Simulation summary

According to r2SCAN molecular dynamics, the recoil ejection of ZrCl from the surface of initially bare monoclinic ZrO2(-111), then modified (O replaced by 2 Cl: 3.0 per nm²) (kick along the outward normal to the group ZrCl as a whole with ligands that it shared with its neighbours, which has 4 Zr-O, 1 Zr-Cl and 1 Cl-Zr bonds to the surface and whose Zr lies 2.35 Å below the highest atom, 1.33 nm² cell at 0 K, one trajectory after a recoil of 21.91 eV) has a net potential-energy increase ΔEp after 9.17 fs of 1.75 eV, a net potential-energy increase ΔEp after 19.05 fs of 4.27 eV, a net potential-energy increase ΔEp after 29.54 fs of 6.01 eV, a net potential-energy increase ΔEp after 40.68 fs of 7.23 eV, a net potential-energy increase ΔEp after 54.04 fs of 8.12 eV and a net potential-energy increase ΔEp after 70.72 fs of 9.49 eV. At the optB88-vdW//rev-vdW-DF2 level, the reaction CH2CHCH2* → CH2CHCH* + H* on Al/Rh-terminated RhAl(110) precovered with 5.9 AlCl per nm² (1.01 nm² cell) (remark: the same calculation in rev-vdW-DF2 missed its lab check on clean surfaces' barriers; a lower path, on which other bonds change too, may exist; only an estimate, as no saddle converged) shows a transition-state destabilization relative to the clean surface, both energies referenced to the gas (positive = less stable) of 1.58 eV. At the transition-state theory with Eckart tunneling on r2SCAN-D4//ωB97X-D3(BJ) level, Nb(N(CH3)2)5(g) + CH3(g) → Nb(CH3NCH2)(N(CH3)2)4(g) + CH4(g) (remark: not checked against measurements) shows a log10 k at 100 °C (high-pressure limit, k in cm³ molecule⁻¹ s⁻¹) of -14.7, a log10 k at 200 °C (high-pressure limit, k in cm³ molecule⁻¹ s⁻¹) of -14.4, a log10 k at 300 °C (high-pressure limit, k in cm³ molecule⁻¹ s⁻¹) of -14.1 and a log10 k at 400 °C (high-pressure limit, k in cm³ molecule⁻¹ s⁻¹) of -13.9. At the LAK on r2SCAN geometries level, a Ga atom (with a share of the trapped electrons; neighbours O at 1.83, 1.86 and 1.91 Å; nearest metal Ga at 2.63 Å; 1.59 Å from the defect) at an O vacancy (charge 0; the missing O was bonded to 3 Ga; nearest metals Ga at 1.4 Å, Ga at 1.6 Å, Ga at 2.0 Å, Zn at 3.4 Å and Ga at 3.5 Å) in a-GaZnO (Ga:Zn = 2:1) (remark: such values missed their lab check; a learned potential made the glass) shows a ⁷¹Ga quadrupole coupling constant (C_Q) of 14.7 MHz and a quadrupole asymmetry parameter η of 0.33.